Calculated properties

| compound | space group | functional | remark | highest phonon wavenumber at q = 0 (without LO–TO splitting) [cm⁻¹] |
|---|---|---|---|---|
| K<sub>2</sub>LuGaO<sub>4</sub> | P2/m | r2SCAN | without LO-TO splitting | 564 |